Formula, Symmetry, System, Method, Remark, Result
β-Si3N4(0001) with 6.0 OH and 6.0 NH per nm², -, "O atom (bonded to N and Si of the surface; accepting an H bond from O) of adsorbed atomic O, coverage 0.67 per nm²", r2SCAN on r2SCAN+rVV10 geometries, "the surface is metastable, as it has a lower form; a bond of the surface opens; less sure, as electrons probably drifted into a level that the hole pulls down", "Bader charge on O in the core-hole state, including the charge of the hole -0.59 e; change in adsorbate Bader electron population from the ground state to the core-hole state (overestimates electron transfer) 0.58"
"MFM capacitor at V = 0 (film: Pca21 Hf0.5Zr0.5O2 (111), both electrodes: Ru (0001))", -, "6 cation planes thick, ordered alloy, hcp Ru strained to fit the film, abrupt single-domain model, polarization counted from cubic fluorite, with Al in place of the metal of the electrode's first plane at its top interface, polarized away from the top interface, at the interface that the polarization points away from", r2SCAN+rVV10, not checked against measurements, distance between the film's outermost cation plane and the first electrode plane 2.87 Å; buckling of the interfacial electrode plane 0.44 Å; areal charge density σ of the nearer electrode half from Bader analysis 4.20 e/nm²; average Bader charge of the film's outermost O atoms -1.44 e; z(outermost O) − z(outermost cations) in the film (z pointing outward) 1.15 Å
a-SiO2 functionalized with OH at 4.1 groups/nm², -, "O atom (in CH3O3S; bonded to S; one of 2 alike) of the adsorbed product of the step OH* + MeSO3H → O3SMe* + H2O, surface coverage 0.69 nm⁻²", HSE06 ΔSCF on r2SCAN+rVV10 geometries, "not checked against measurements; one small patch, and a learned potential made the glass; the surface is metastable, as it has a lower form; the product may have lower forms", O 1s binding energy minus that of O bonded to S in gaseous CH3SO3H -0.22 eV
Pca2_1 ZrO2 (001) slab in vacuum (6 cation layers), -, "c as the polar axis, 1×2 supercell of area 53 Å², positive and negative faces capped with 2 OH⁻ and 2 H⁺ respectively, 1 Zr replaced by Ce in the cation layer nearest the negative face", PBEsol on r2SCAN+rVV10 geometries, the same calculation in r2SCAN+rVV10 missed its lab check, "Ce segregation energy relative to the film center, negative when favorable -0.596 eV per Ce"
alpha-Al2O3, R-3c, "Zr on Al's site next to interstitial H, charge -2, spin 1, about C3 symmetry, nucleus: Zr with 1 H at 1.78 Å and 6 O at 2.15 to 2.26 Å, part of the defect and with the most spin", HSE06, "hardly checked against measurements for such a metal; much of the isotropic part may be the PAW potential's error; the isotropic part is numerically unsure by about 3 MHz; the orbital term is left out, and may be large; the isotropic part lacks core polarization", A(⁹¹Zr) principal value (smallest in magnitude) 109 MHz; intermediate-magnitude principal value of the ⁹¹Zr hyperfine tensor 109 MHz; largest-magnitude principal value of the ⁹¹Zr hyperfine tensor 133 MHz
the first transition state in the aqueous cleavage of the Si-Ge bond of SiH3-GeH3 (a cluster model of SiGe) by OH⁻ with N(CH3)4⁺, -, "3 further explicit waters, etchant at 1 mol/L, its parts already together, associative path; at this point: Si-O forms", ωB97M-V/SMD//B3LYP-D4, -, Wiberg bond order between the central Si and the leaving Ge 0.99; central Si atomic charge (IAO) 0.47 e; charge of the departing Ge atom in the intrinsic atomic orbital basis 0.20 e; Si-O Wiberg bond order (forming bond) 0.15
Au3 cluster adsorbed on clean RuO2(110), -, "lowest-energy geometry found, no chemical reaction with the support", r2SCAN+rVV10, this method missed its lab check; the slab's magnetism may be an artefact, "Eb = [n E_adatom/slab − E_cluster/slab − (n − 1) E_slab]/n 0.90 eV; adatom detachment energy (one atom, final state an isolated adatom) 0.99 eV; energy per atom relative to the bulk metal 1.04 eV; average binding energy per atom of the supported cluster, free-atom reference (positive = bound) 2.78 eV"
W substituting for Al at the coincidence interface of RuAl(110) with N-terminated TiN(111), -, "one solute atom per 1.64 nm², matched at 13:21 surface cells, rotated by 11.3°, TiN strained by 1.7% and -1.2%", r2SCAN, "this method missed its lab check; an idealized interface, with no sites tried inside the TiN; the host has moments that may be an artifact", "free-surface minus interface segregation energy per solute atom (Rice-Wang, negative = embrittling), with the solute on the RuAl fracture surface -0.11 eV; areal change in work of separation caused by the solute (negative if embrittling), solute on the RuAl fracture surface -0.01 J m-2"
"free-standing defect-free H-phase WSe2 monolayer with one Li adatom, at 6% biaxial tensile strain", -, -, r2SCAN+rVV10, this method missed its lab check, "−ΔE_ads at the most stable site, relative to the free atom 2.10 eV; relative energy of the permeation transition state (reference: isolated atom) 0.10 eV; adsorption energy at the most stable site relative to bulk Li, negative if more stable than the bulk -0.48 eV; energy change on moving one Li atom from the bulk to the transition state for crossing the sheet 1.72 eV"
YAl3N4, Cm, "interstitial Ag, an ordered alloy", r2SCAN, this charge state isn't settled, "shortest Ag–N bond length, q = +1 2.07 Å; shortest Ag–Al bond length, q = -1 2.34 Å"
monoclinic ZrO2, P2_1/c, "Bi substituting for Zr, charge 0, spin 1/2, about C1 symmetry, nucleus: Zr with 7 O at 2.05 to 2.28 Å, 3.95 Å from the atom with the most spin", r2SCAN on HSE06 geometries, this charge is never the stable one, ⁹¹Zr nuclear quadrupole coupling constant (NQCC) -23.3 MHz; spin density integrated over the atom's Voronoi cell 0.007 electrons
oxygen vacancy in amorphous In–Ga–Zn–O (In:Ga:Zn = 1:1:4), -, "156-atom cell, configuration 4", HISS, a learned potential made the glass; not checked against measurements; corrected for the glass's own relaxation, "E_CBM − ε(+2/0), each charge state in its own ground-state site 0.39 eV"
zincblende SiGe, -, "complex of P substituting for Si and the Si vacancy, alloy with ordered site occupancy, spin-only moment 1 μ_B at charge state -2, 0 μ_B at charge state -3", HSE06, the same atoms are lower as another defect, (2-/3-) charge transition level above the VBM 1.04 eV; (2-/3-) charge transition level below the CBM 0.05 eV
the aqueous cleavage of the Zr-O bond of Zr(OH)3-OZr(OH)3 (a cluster model of ZrO2) by oxalic acid, -, "3 further explicit waters, etchant at 1 mol/L, a path on which the metal first binds the new group", PBE0-D3(BJ)/SMD//B3LYP-D4, "this method missed its lab check; in ωB97M-V/SMD it lies below a neighboring minimum, so is no barrier from that side; includes the metal's uptake of water; the metal may hold too few waters; forms with a further bridge, which can be much lower, were left out", ΔG of TS1 for Zr-O bond formation at 25 °C with respect to the separate reactants -75.7 kJ/mol
chlorine-on-oxygen substitutional defect in amorphous indium-gallium-zinc oxide (In:Ga:Zn molar ratio of 1:4:1), -, -, HSE06, "a learned potential made the glass; not checked against measurements; some of its traps are shallow in r2SCAN, and may ionise in a larger cell", standard deviation of the ε(+1/-1) transition level across defect sites 0.29 eV
a single Ta adatom on Rh(111) under 1.5% of biaxial tension, -, -, RPBE, the same calculation in r2SCAN+rVV10 missed its lab check on metal adatoms, "adatom adsorption energy, E_ads = E(slab+atom) − E(slab) − E(atom) -7.387 eV"
amorphous In-Zn oxide (In:Zn = 2:1), -, "O atom (bonded to 4 In; 3.91 Å from the defect) at interstitial H (charge +1; as a hydroxyl; nearest metals In at 2.6 Å, In at 2.7 Å, In at 2.8 Å, In at 2.9 Å and In at 3.0 Å)", HSE06 on r2SCAN geometries, such values missed their lab check; a learned potential made the glass, ¹⁷O C_Q 2.00 MHz
W substituting for Al at the Σ5 (310)[001] symmetric tilt grain boundary in θ-CuAl2, -, 2.2 solute atoms per nm², PBEsol + Landauer transport, the same calculation in r2SCAN missed its lab check on pure metals' clean boundaries; may include another fault beside the boundary; may not be converged, added area-specific resistance vs. the undoped boundary 0.471 fΩ m²; RA 0.919 fΩ m²; R̄ 46.7 %; Landauer G/A 0.5088 ×10¹⁵ S/m²
near-interface V_O–F defect in the o-Hf0.5Zr0.5O2(100)/a-SiO2 stack, -, "5.9 Å from interface 1, on the orthorhombic Hf0.5Zr0.5O2 side", HISS, one site in one model; the same calculation in HSE06 missed its lab check, position of the +1/0 level above the valence-band top of orthorhombic Hf0.5Zr0.5O2 5.93 eV
"decomposition Mo((CH3)3CN)2(N(CH3)2)2(a) → Mo((CH3)3CN)(N(CH3)2)2(a) + (CH3)3CN(a) on pre-covered Mo(321), 5.4 CO nm⁻²", -, A = 1.67 nm², harmonic transition-state theory on RPBE//rev-vdW-DF2, "the barrier may be far too high, as the path may not begin at the reactant's lowest pose; the layer rearranges into a higher form than its reference, and a lower one may exist; may be too fast, as any rise to the separated fragments isn't counted", "log10(reaction probability per collision from the gas) at 300 °C, site blocking by the layer ignored -34.8"
wurtzite ZnS with Ca on 8.33% of the cation sites, -, "stress-free, one quasi-random Zn44Ca4S48 cell, single domain", LDA, not checked against measurements, "33 component of the piezoelectric strain tensor d 8.6 pm/V; 31 component of the piezoelectric strain tensor d -3.6 pm/V; 15 component of the piezoelectric strain tensor d -4.9 pm/V; effective thin-film piezoelectric constant d33,f, clamped in plane, along c 5.29 pm/V"
bare w-ZnO(10-10), -, "surface O atom (bonded to H and 3 Zn; level with the adsorbate-free surface's top heavy atom) beside reacted HF (split into F (on Zn) and H (on O)), surface coverage 0.75 nm⁻²", HSE06 ΔSCF on r2SCAN+rVV10 geometries, "its lab check passed, but had no case like this; other products may be lower", "O 1s binding energy (referenced to the vacuum level of the adsorbate-free surface, calibrated to one measured line) 537.58 eV; ΔEB(O 1s) relative to the substrate line 2.20 eV"
wurtzite AlN with Zn on 8.33% of the cation sites and Zr on 8.33% of the cation sites, -, "(0001) film at +2% biaxial strain, one quasi-random Al40Zn4Zr4N48 cell, lowest unconstrained path found for polarization reversal in 48 formula units", LDA, not checked against measurements, "energy barrier to polarisation reversal, ΔEb 72.5 meV per formula unit"
zinc blende AlN with Be on 16.7% of the cation sites and Ti on 16.7% of the cation sites, -, "stress-free, one quasi-random Al32Be8Ti8N48 cell", r2SCAN+rVV10, -, Bader charge of Al (average) 2.49 e; Bader charge of Ti (average) 2.02 e; Bader charge of Be (average) 1.73 e; Bader charge of N (average) -2.28 e
monoclinic HfO2, -, "complex of Al substituting for Hf and Si substituting for Hf, charge 0, spin 1/2, about C1 symmetry, nucleus: Si with 4 O at 1.64 to 1.66 Å, part of the defect, 2.87 Å from the atom with the most spin", DD-PBE0 on HSE06 geometries, "a lower, rearranged state exists; the isotropic part lacks core polarization", A_iso(²⁹Si) 17.4 MHz; axial spin-dipolar term b of the ²⁹Si A-tensor (A∥ = a_iso + 2b) -0.62 MHz
amorphous GeSe2, -, "reaction Ge-Se + H2S → Ge-SH + H-Se of one molecule with one Ge-Se bond, at one 2.38 Å bond picked for a low product, with the attacked Ge bonded to 4 Se, and the leaving Se to 2 Ge at an angle of 81° to the bond", transition-state theory on r2SCAN+rVV10, not checked against measurements; a learned potential made the glass; no tunnelling or back reaction, "log10 prefactor (s⁻¹, incl. ZPE term, 900 °C) 11.4"
otherwise hydrogen-terminated Si(001) 2x1 surface, -, "reaction In(CH3)3(g) → In(CH3)2* + CH3* (dissociative adsorption) at neighbouring atoms of two dimers in one row (bare Si and bare Si), surface supercell of 2.36 nm²", rev-vdW-DF2//r2SCAN+rVV10, not checked against measurements, "energy of reaction, from isolated reactants to product -3.20 eV"
orthorhombic Sb2Se3, -, "B substituting for Se, Wyckoff position 4c, coordinated by 5 Sb at an average distance of 3.00 Å", HSE06, a further charge may be stable, lowest value of q among the stable charge states -3 e
"initially bare amorphous InGaZnO4, then modified (added HF: 7.7 per nm²)", -, "recoil ejection of InF from the surface, kick along the outward normal to the group InF as a whole, which has 3 In-O and 2 In-F bonds to the surface and whose In lies 1.80 Å below the highest atom, 1.16 nm² cell at 0 K, one trajectory after a recoil of 8.361 eV, the departing fragment being the kicked atoms with any ligands that hung on them, less any that have broken away", r2SCAN molecular dynamics, "may be off, as the trajectory didn't conserve energy well; a learned potential made the glass", rise of the departing fragment at 238.3 fs 3.50 Å; rise of the departing fragment at 301.3 fs 4.01 Å; rise of the departing fragment at 395.8 fs 4.51 Å
Si dangling bond (backed by three Si) with added F near the interface of HfO2/SiO2 on Si(001), -, "interface 1 (SiO2 on the upper Si(001) face), 0.6 Å into the Si", r2SCAN, "one site in one model; the site was built around H, so may be tight; a lower structure may be missing; not checked against measurements", "energy change on passivation, with atoms exchanged with F2 molecules and the Fermi level at the centre of the silicon band gap (negative if energy is released) -4.91 eV; reaction energy ΔE of defect + HF → passivated defect + 1/2 H2 (Fermi level at Si midgap, negative when exothermic) -2.09 eV"
pristine GaAs (110) facet, -, "Si atom (in Cl5Si2; bonded to 3 Cl and Si) of reacted Si2Cl6 (split into Cl5Si2 (on As) and Cl (on Ga)), surface coverage 0.74 nm⁻²", r2SCAN ΔSCF on r2SCAN+rVV10 geometries, not checked against measurements; other products may be lower, Si 2p3/2 BE shift (reference: Si attached to Si and 3 Cl in Si2Cl6 vapor) -1.30 eV; initial-state contribution to the Si 2p3/2 core-level shift relative to Si bonded to 3 Cl and Si in gas-phase Si2Cl6 0.21 eV; ΔBE_final-state(Si 2p3/2) vs. Si bonded to 3 Cl and Si in Si2Cl6(g) -1.51 eV
reaction of adsorbed HCOOH with adsorbed F to give adsorbed HCOO and adsorbed HF on Ru(0001) pre-covered with 11.8 F atoms per nm², -, A = 1.02 nm², r2SCAN+rVV10//rev-vdW-DF2, not checked against measurements; an adsorbed state may be short-lived, "reaction energy E_rxn, non-interacting separate adsorbates -0.44 eV"